DFT results

crystal	symmetry	functional	formation energy per atom [eV/atom]
orthorhombic ThSeF2	Pmmn, No. 59	r²SCAN	-3.56